{"compound": "Li2BiIO6", "space_group": "Fm-3m", "method": "TASK", "electron effective mass [m_e]": 0.30}
{"compound": "Co6Zn3Si2Ge", "space_group": "Cmmm", "system": "(001)-plane biaxial strain: +1%", "method": "DFT-PBEsol", "density of states within about 0.4 eV of the Fermi level [states/eV per atom]": 0.569, "energy relative to the unstrained cell [meV/atom]": 0.635, "mean in-plane stress, positive in tension [GPa]": 0.712}
{"compound": "BaMgAu", "space_group": "P4/nmm", "method": "DFT-HSE06", "remark": "without LO-TO splitting", "highest zone-center phonon [cm-1]": 249}
{"compound": "RbCrS2", "space_group": "R3m", "system": "-1% biaxial strain in the (10-10) plane", "method": "DFT (LDA)", "largest spin moment on one atom [μB]": 2.829, "energy relative to the unstrained cell [meV/atom]": 1.779, "mean in-plane stress, positive in tension [GPa]": -1.436}
{"compound": "PbSc2S4", "space_group": "R-3m", "method": "rVV10", "hole mass (harmonic mean over directions) [m_e]": 0.956, "shear modulus (Hill average) [GPa]": 19.98, "Young's modulus (Hill average) [GPa]": 51.79, "elastic constant C11 [GPa]": 97.89, "elastic constant C12 [GPa]": 33.21}
{"compound": "Ag3Al2GaSe6", "space_group": "C2", "method": "DFT (LDA)", "energy of mixing from AgAlSe2 and AgGaSe2 in the P-4m2 structure [meV/atom]": 1.234, "shear modulus (Hill average) [GPa]": 19.68, "Young's modulus (Hill average) [GPa]": 53.77, "highest zone-centre vibration of the computed cell [cm⁻¹]": 375.3, "Poisson's ratio (Hill average)": 0.366, "longitudinal speed of sound in a polycrystal [km/s]": 4.152}
{"compound": "TbSH", "space_group": "P4/nmm", "method": "DFT-r2SCAN", "volume [Å³/atom]": 15.5}
{"compound": "TaRu2Ge", "space_group": "Fm-3m", "method": "rev-vdW-DF2", "density of states within about 0.2 eV of the Fermi level [states/eV per atom]": 1.411, "mean Fermi velocity [10⁵ m/s]": 1.957}
{"compound": "Ti4BN3", "space_group": "Pm-3m", "system": "in the unit cell of Hf4BN3", "method": "DFT-PBEsol", "density of states within about 0.2 eV of the Fermi level [states/eV per atom]": 0.462}
{"compound": "ordered In0.75Ga0.25Sb", "space_group": "R3m", "method": "PET-OMat-S (machine-learned potential)", "remark": "metallic, and in good metals electrons carry most of the heat; the lattice part leaves out scattering by electrons, so may be too high", "lowest optical phonon at the zone centre (negative if imaginary) [cm⁻¹]": 21.74, "mean lattice thermal conductivity at 300 K [W/(m K)]": 8.008, "lattice thermal conductivity across the c axis at 300 K [W/(m K)]": 8.465, "mean lattice thermal conductivity at 300 K with a single isotope of each element [W/(m K)]": 8.051}
{"compound": "NaAg2AlCl6", "space_group": "R3", "method": "DFT-r2SCAN", "electron effective mass [m_e]": 0.37}
{"compound": "ordered Cd0.5Hg0.5Te", "space_group": "I-42d", "method": "DFT-HSE06", "computed smallest direct gap [eV]": 0.695}